First-principles data

Ag2InAlO4 in P-3m1
functional: PBEsol on HSE06 bands+SOC
300 K electron mobility averaged over x, y and z: 236.1 cm²/(V s)
mobility of electrons within the basal plane at T = 300 K: 195.7 cm²/(V s)
electron mobility (∥ c, 300 K): 316.9 cm²/(V s)

B3NP2 in Imm2, no. 44, -1.5% uniaxial strain along [010]
functional: PBEsol on HSE06 bands+SOC
300 K electron mobility averaged over x, y and z: 578.4 cm²/(V s)
electron mobility along the stress direction at 300 K: 909.0 cm²/(V s)
average electron mobility perpendicular to the stress at 300 K: 413.1 cm²/(V s)
hole mobility parallel to the applied stress at 300 K: 149.6 cm²/(V s)

ordered Mg0.75Cd0.25O in C2/m, no. 12
functional: PBEsol on HSE06 bands+SOC
300 K electron mobility averaged over x, y and z: 206.3 cm²/(V s)

SrGeS2 in Pm, no. 6
functional: PBEsol on HSE06 bands+SOC
300 K electron mobility averaged over x, y and z: 81.08 cm²/(V s)
Tr(μh)/3 at T = 300 K: 64.22 cm²/(V s)

ZnSiN2 in I-42d, no. 122, at 10 GPa
functional: PBEsol on HSE06 bands+SOC
300 K electron mobility averaged over x, y and z: 444.3 cm²/(V s)
mobility of electrons within the basal plane at T = 300 K: 498.1 cm²/(V s)
electron mobility (∥ c, 300 K): 336.7 cm²/(V s)
Tr(μh)/3 at T = 300 K: 51.04 cm²/(V s)
basal-plane hole mobility at 300 K: 52.42 cm²/(V s)
c-axis μp at 300 K: 48.30 cm²/(V s)

InGaAlN3 in P3m1, no. 156, -1% uniaxial strain along [0001]
functional: PBEsol on HSE06 bands+SOC
300 K electron mobility averaged over x, y and z: 1336 cm²/(V s)
electron mobility along the stress direction at 300 K: 1455 cm²/(V s)
average electron mobility perpendicular to the stress at 300 K: 1277 cm²/(V s)
Tr(μh)/3 at T = 300 K: 32.63 cm²/(V s)
hole mobility parallel to the applied stress at 300 K: 3.757 cm²/(V s)
mean transverse hole mobility μh (⊥ loading axis, T = 300 K): 47.06 cm²/(V s)

MgIn2Se4 in I-42m
functional: PBEsol on HSE06 bands+SOC
300 K electron mobility averaged over x, y and z: 418.1 cm²/(V s)
mobility of electrons within the basal plane at T = 300 K: 424.5 cm²/(V s)
electron mobility (∥ c, 300 K): 405.2 cm²/(V s)
Tr(μh)/3 at T = 300 K: 38.56 cm²/(V s)
basal-plane hole mobility at 300 K: 43.19 cm²/(V s)
c-axis μp at 300 K: 29.31 cm²/(V s)

wurtzite BP in P63mc
functional: PBEsol on HSE06 bands+SOC
remark: doubtful
300 K electron mobility averaged over x, y and z: 3582 cm²/(V s)
mobility of electrons within the basal plane at T = 300 K: 2841 cm²/(V s)
electron mobility (∥ c, 300 K): 5063 cm²/(V s)
average electron mobility μe parallel to the strain plane at 300 K: 3952 cm²/(V s)
μe,⊥(300 K) along the strain-plane normal: 2841 cm²/(V s)
Tr(μh)/3 at T = 300 K: 2002 cm²/(V s)
experiment: BP (F-43m): electron mobility 40 cm²/(V s) (300 K); BP (sphalerite, F-43m): hole mobility 70 cm²/(V s) (300 K, low-temperature form); BP (zincblende, F-43m): electron mobility 40 cm²/(V s) (300 K, approximate)